Simulation summary

r2SCAN meta-GGA gives Ni2BiTe (P-6m2, #187) an absorption of a small sphere in water (400 to 700 nm) of 19 μm²/μm³ and an absorption of a small sphere in water (700 to 1350 nm) of 4.2 μm²/μm³.

r2SCAN meta-GGA gives RhIrZn2 (Cm, #8) an absorption of a small sphere in water (400 to 700 nm) of 12 μm²/μm³ and an absorption of a small sphere in water (700 to 1350 nm) of 4.1 μm²/μm³.

r2SCAN meta-GGA predicts that SrCa12Zn6 (Im-3) has an absorption of a small sphere in water (400 to 700 nm) of 64 μm²/μm³ and an absorption of a small sphere in water (700 to 1350 nm) of 4.4 μm²/μm³.

r2SCAN meta-GGA gives Ag2PdSn (F-43m, #216) an absorption of a small sphere in water (400 to 700 nm) of 27 μm²/μm³ and an absorption of a small sphere in water (700 to 1350 nm) of 2.1 μm²/μm³.

r2SCAN+rVV10 predicts that La4NBrCl4 (C2/m, #12) has an absorption of a small sphere in water (400 to 700 nm) of 25 μm²/μm³ and an absorption of a small sphere in water (700 to 1350 nm) of 7.7 μm²/μm³.

r2SCAN meta-GGA gives Y4ScMg (P4/mmm, #123) an absorption of a small sphere in water (400 to 700 nm) of 21 μm²/μm³ and an absorption of a small sphere in water (700 to 1350 nm) of 6.9 μm²/μm³.

r2SCAN meta-GGA predicts that ZrCoSi2 (Immm, #71) has an absorption of a small sphere in water (400 to 700 nm) of 9.5 μm²/μm³ and an absorption of a small sphere in water (700 to 1350 nm) of 5.5 μm²/μm³.

r2SCAN+rVV10 gives La5AlS4 (I4/m) an absorption of a small sphere in water (400 to 700 nm) of 29 μm²/μm³ and an absorption of a small sphere in water (700 to 1350 nm) of 11 μm²/μm³.

r2SCAN meta-GGA gives Ca2Ga6Al (P-3m1, #164) an absorption of a small sphere in water (400 to 700 nm) of 10 μm²/μm³ and an absorption of a small sphere in water (700 to 1350 nm) of 3.1 μm²/μm³.

r2SCAN meta-GGA gives RhBiP (P2_1/c, #14) an absorption of a small sphere in water (400 to 700 nm) of 7.6 μm²/μm³ and an absorption of a small sphere in water (700 to 1350 nm) of 2.7 μm²/μm³.

r2SCAN+rVV10 gives Ba2AuTe3 (Cmcm, #63) an absorption of a small sphere in water (400 to 700 nm) of 5.0 μm²/μm³ and an absorption of a small sphere in water (700 to 1350 nm) of 12 μm²/μm³.

r2SCAN meta-GGA gives Lu2Au2In (P4/mbm, #127) an absorption of a small sphere in water (400 to 700 nm) of 21 μm²/μm³ and an absorption of a small sphere in water (700 to 1350 nm) of 4.0 μm²/μm³.